Calculated properties

Compound; Symmetry; Case; Method; Remark; Result
dissociation of gaseous Nb(OH)4 into Nb(OH)3 and OH; -; -; B2GP-PLYP-D3(BJ)//ωB97X-D3(BJ); "not checked against measurements; a ground state's spin is unsure"; bond dissociation energy at 0 K 4.47 eV
N2 substituting for Se in freestanding monolayer 2H-MoSe2; -; -; r²SCAN+rVV10; -; stable charge state at midgap Fermi level 0.00 e
O vacancy–NH complex near the amorphous SiO2/amorphous InGaZnO4 interface (model 2); -; in the amorphous InGaZnO4, 2.3 Å away from interface 1; TASK; "one site in one model; the glass itself may hold the carrier; the passivant doesn't stay bonded at the defect; includes a wider rearrangement of the stack; the same calculation in HSE06 missed its lab check"; Et − Ev (+2/0), a-InGaZnO4 0.52 eV
SiMe3(NMe2) adsorbed on bare wurtzite ZnO(10-10); -; 0.75 intact molecules per nm²; ωB97M-V//r²SCAN+rVV10; not checked against measurements; adsorption energy E_ads (negative = exothermic) -1.67 eV
aminated m-HfO2(001) with 3.8 bridging NH2/nm² and 3.8 bridging OH/nm²; -; "reaction BuSH → SBu* + H* (by S-H scission; BuSH = butanethiol), 1.06 nm² periodic slab, gas held at 10 Pa"; transition-state theory on HSE06-D3(BJ)//r²SCAN+rVV10; "r2SCAN+rVV10 missed its lab check on sticking probabilities; the product can fall back, so it assumes a further step that takes 1 s; the slab has a lower form; with estimated vibrations"; "log₁₀ of the net reaction rate per surface site (s⁻¹) at 150 °C, side reactions ignored -2.9; log₁₀ of the net reaction rate per surface site (s⁻¹) at 250 °C, side reactions ignored -5.0; log₁₀ of the net reaction rate per surface site (s⁻¹) at 350 °C, side reactions ignored -6.5; log₁₀ of the net reaction rate per surface site (s⁻¹) at 450 °C, side reactions ignored -7.6"
pristine Pt(111); -; reaction HfCpCl3 → Hf(C5H5)Cl2* + Cl* (HfCpCl3 = trichloro(cyclopentadienyl)hafnium), 1.07 nm² supercell; rev-vdW-DF2//r²SCAN+rVV10; "r2SCAN+rVV10 missed its lab check on barriers; its electronic state is in doubt"; "reaction barrier from the adsorbed state 0.22 eV; transition-state energy referenced to the reactants at infinite separation -1.26 eV"
ordered Hf0.5Zr0.5O2; Pc; interstitial hydrogen atom, polar orthorhombic phase, Hf and Zr in alternate (001) planes, charge +1, C1 symmetry, local vibrational mode: the 3rd highest of 3, a bend or wag of H across its bond to O; r²SCAN; may lie within the host's longitudinal optical band; "KE(defect H)/KE(mode) 0.83; modal KE fraction (O neighbour, 0.97 Å from defect H) 0.05"
RhCp(CO)2 adsorbed on Rh(111); -; -; optB88-vdW//rev-vdW-DF2; the same calculation in rev-vdW-DF2 missed its lab check; "E_ads (negative if bound) -3.18 eV; formation energy referenced to solid Rh and gas-phase CH4, H2O and H2 6.79 eV"
S substitutional at the Se site of freestanding single-layer GaSe; -; -; HSE; such sites, shapes and spins missed their lab check; "net spin polarization N_↑ − N_↓ in the -2 charge state 0.0 μ_B; nearest-neighbor distance of the S atom (to Ga) in the -2 charge state 2.33 angstrom; Bader charge of the S atom in charge state -2 -0.94 e"
amorphous In-Ga oxide (In:Ga = 1:2); -; "O atom (bonded to 2 In and 1 Ga; 3.11 Å from the defect) at an O vacancy holding one H (charge +1; as H on metal; the missing O was bonded to 4 In; nearest metals In at 2.1 Å, In at 2.2 Å, In at 2.3 Å, Ga at 3.3 Å and In at 3.6 Å)"; r²SCAN; "not checked against measurements; a learned potential made the glass; without the cell's charged background, about 0.2 eV higher per unit of positive charge; with the core hole its sign may differ"; "initial-state contribution to the O 1s binding energy shift from the average over O atoms in the defect-free film -0.22 eV; defect-induced initial-state shift in the O 1s binding energy of the same atom 0.04 eV"
polar orthorhombic (Pca21) HfO2 with Ca on 3.12% of the cation sites and compensating vacancies on 1.56% of the O sites; -; (111) film at 0% biaxial strain, one quasi-random Hf31CaO63 cell; r²SCAN+rVV10; -; "average Bader charge of Ca 1.58 e; average Bader charge of Hf 2.73 e; average Bader charge of O -1.37 e"
CH3CH(CH3)NCHCNC(CH3)CH3_ads → CH3CH(CH3)NCHCNC(CH2)CH3_ads + H_ads on silicon-terminated NiSi2(111); -; -; rev-vdW-DF2; not checked against measurements; reaction energy E_rxn, non-interacting separate adsorbates -0.10 eV
In-Ga-Zn oxide (amorphous, 5:1:3 metal atomic ratio); -; "O atom (of a hydroxyl; neighbours In at 2.13 Å (which has 6 O), In at 2.15 Å (4 O), In at 2.31 Å (5 O); H at 0.992 Å; 0.99 Å from the defect) at interstitial H (charge -1; as a hydroxyl; nearest metals Ga at 2.4 Å, In at 2.4 Å, In at 2.7 Å, Ga at 2.9 Å and In at 2.9 Å)"; LAK ΔSCF on r²SCAN geometries; "a learned potential made the glass; the structure isn't a minimum in HSE06; metals trap two of the electrons, and in HSE06 such forms are almost never as stable as charge +1; includes a lasting rearrangement of the glass; without the cell's charged background, about 0.2 eV higher per unit of positive charge"; XPS chemical shift ΔEb of the O 1s level relative to its mean in the defect-free film 1.73 eV
gas-phase ion-pair formation e⁻ + CoCl2(PMe3) → CoCl(PMe3)⁺ + Cl⁻ + e⁻; -; -; B2GP-PLYP-D3(BJ)//ωB97X-D3(BJ); not checked against measurements; Eth (thermochemical, 0 K) 7.00 eV
the reaction CHC(O)CHCC(C)CC* → CCC(C)CCHC(C)O* + H* on Ru(10-11); -; -; r²SCAN+rVV10//rev-vdW-DF2; the same calculation in rev-vdW-DF2 missed its lab check; ETS − EIS, with the adsorbed reactant as initial state 0.71 eV
isolated system of one neutral chromium atom and one neutral osmium atom; -; lowest state found, impact parameter b = 0, vs. Ecm; scalar-relativistic PBE0; not checked against measurements; "r_min(E = 300 eV) 0.844 angstrom; r_min(E = 1000 eV) 0.636 angstrom; r_min(E = 3000 eV) 0.4586 angstrom"